Simulation summary

At the r²SCAN+rVV10 level, Ni2PtS6 [C2/m, #12] (remark: may be too low, without LO-TO splitting) shows a highest phonon frequency of 382 cm-1.
According to r²SCAN+rVV10, In2MnS3Se [P1, #1] has a highest phonon frequency of 339 cm-1, a highest longitudinal phonon frequency at gamma of 339 cm-1, a mean phonon frequency of 184 cm-1, a Debye temperature of the mean phonon frequency of 352 K, a widest phonon gap of 43 cm-1 and a zero point energy of 34.1 meV/atom.
According to DFT (r2SCAN), Ba2Mg2As2O [C2/m] has a highest phonon frequency of 602 cm-1, a highest longitudinal phonon frequency at gamma of 602 cm-1, a mean phonon frequency of 185 cm-1, a Debye temperature of the mean phonon frequency of 355 K, a widest phonon gap of 201 cm-1 and a zero point energy of 34.4 meV/atom.
At the r²SCAN+rVV10 level, CsSr2Cl5 [Immm] shows a highest phonon frequency of 274 cm-1, a highest longitudinal phonon frequency at gamma of 274 cm-1, a mean phonon frequency of 127 cm-1, a Debye temperature of the mean phonon frequency of 243 K, a widest phonon gap of 14 cm-1 and a zero point energy of 23.6 meV/atom.
At the r²SCAN+rVV10 level, P2S6Sr [C2/c, #15] shows a highest phonon frequency of 671 cm-1, a highest longitudinal phonon frequency at gamma of 667 cm-1, a mean phonon frequency of 257 cm-1, a Debye temperature of the mean phonon frequency of 493 K, a widest phonon gap of 57 cm-1 and a zero point energy of 47.8 meV/atom.
At the r²SCAN+U level, AlO3V [P21/m, #11] shows a highest phonon frequency of 905 cm-1, a highest longitudinal phonon frequency at gamma of 892 cm-1, a mean phonon frequency of 452 cm-1, a Debye temperature of the mean phonon frequency of 867 K, a widest phonon gap of 14 cm-1 and a zero point energy of 84.1 meV/atom.
At the DFT (r2SCAN) level, AuGeP3Si [Cm, #8] (remark: may be too low, without LO-TO splitting) shows a highest phonon frequency of 495 cm-1.
At the DFT (r2SCAN) level, double perovskite DyO6SbSr2 shows a highest phonon frequency of 747 cm-1, a mean phonon frequency of 308 cm-1, a Debye temperature of the mean phonon frequency of 591 K, a widest phonon gap of 79 cm-1, a zero point energy of 57.3 meV/atom and an isochoric specific heat at 298 K of 0.363 J/(g K).